We ran optPBE-vdW on the Ta3Mo(100) surface [Pmma, no. 51] (11.5 Å film) and found that its density of states within about 0.2 eV of the Fermi energy is 1.136 states/eV per atom. We ran N12 on the point defect Ti_{Al} (q = 0) (next to 5 Al, 8 Co and 1 Ti) in TiCo5Al4 [P4/mmm, no. 123] (40-atom cell) (remark: doubtful) and found that its cell spin magnetic moment is 0.490 μB. When the point defect O_{i} (q = 0) in trigonal K2GeF6 (27-atom cell) is calculated with HSE06@PBE, the calculated widest band gap in the vicinity of the Fermi level is 6.513 eV and the calculated highest occupied to lowest unoccupied eigenvalue gap is 6.513 eV. When the IrNi5Zn4(101) surface [P4/mmm, no. 123] (10.4 Å film) is calculated with vdW-DF2 (remark: doubtful: it includes the strain energy of another functional's geometry), the surface energy per unit area is 1.15 J/m2. We ran r²SCAN on YLuInSc3Pd6 [Imm2, no. 44] and found that its average volume per atom is 18.7 A^3/atom. When GaAl4P2Sb3 [Imm2, no. 44] is calculated with HSE06, the unit-cell parameter a is 4.152 Å, the lattice parameter b is 4.155 Å, the cell parameter along the c axis is 29.48 Å, the calculated density is 3.950 g/cm^3, the average nearest-neighbour interatomic distance is 2.512 Å and the average bond length from Sb to its 4 closest atoms is 2.623 Å. We ran r2SCAN-L on NiAs-type SnCu and found that its density of states within about 0.4 eV of the Fermi energy is 0.338 states/eV per atom. We ran AM05 on the point defect Al_{Pt} (q = 0) (next to 8 Pt and 4 Ta) in TaPt6Al [P4/mmm, no. 123] (32-atom cell) and found that its density of states within about 0.4 eV of the Fermi energy is 0.468 states/eV per atom. We ran PBEsol on the (100) surface of ThCl4 [I41/a] (12.9 Å film) and found that its ionization potential (IP) is 8.18 eV. When Bi4Sb2Se9 [C2/m, no. 12] is calculated with HSE06+D3, the average bond length from Bi to its 6 closest atoms is 2.945 Å and the average bond length from Sb to its 6 closest atoms is 2.900 Å. We ran PBEsol on the Ti5Zn2Al(100) surface [I4/mmm, no. 139] (7.9 Å film) and found that its density of states within about 0.2 eV of the Fermi energy is 1.129 states/eV per atom. We ran TASK on TlCrVI6 [P312, no. 149] and found that its magnetic moment is 0.67 μB per atom.